| formula | space group | system | functional | remark | result |
|---|---|---|---|---|---|
| amorphous InGaZnO_x (In/Ga/Zn molar ratio 1/2/1) | - | O atom (bonded to 1 In, 1 Ga and 1 Zn; 3.16 Å from the defect) at interstitial H (charge +1; as a hydroxyl; nearest metals Zn at 2.2 Å, Zn at 2.6 Å, Ga at 2.7 Å, Ga at 2.8 Å and In at 2.9 Å) | r²SCAN | such values missed their lab check; a learned potential made the glass | C_Q (e²qQ/h) of ¹⁷O 4.44 MHz; EFG asymmetry parameter η 0.66 |
| amorphous InGaZnO_x (In/Ga/Zn molar ratio 1/4/1) | - | O atom (neighbours Ga at 1.87 Å (which has 5 O), Ga at 1.92 Å (5 O), In at 2.10 Å (5 O)), defect-free, melt-quenched sample 8, broadened by 1 eV, energy scale aligned to the experimental peak of ZnO | r2SCAN with half a core hole | such values missed their lab check; a learned potential made the glass | O K-edge absorption threshold (taken at a cross-section of 0.25 Mb) 532.47 eV; centroid energy of the O K-edge absorption spectrum between 528 and 548 eV 539.07 eV; location of the 1st of 2 maxima in the O K-edge absorption cross-section 536.0 eV; O K-edge XAS peak position (peak 2 of 2) 538.5 eV |
| amorphous gallium zinc oxide with an atomic Ga:Zn ratio of 1:2 | - | Zn atom (bonded to 4 O at 1.93 to 2.05 Å), quenched structure 3, no defects | HSE06 on r2SCAN geometries | such values missed their lab check; a learned potential made the glass | ⁶⁷Zn quadrupolar coupling constant C_Q 40.3 MHz |
| Ti2AlC | P63/mmc | Zn migration by the vacancy mechanism, on Al's site, paired with a vacancy of Al | r²SCAN | this method missed its lab check; diffusion in real samples may be far faster | diffusion activation energy at the equilibrium vacancy concentration, bulk Al reference 3.86 eV |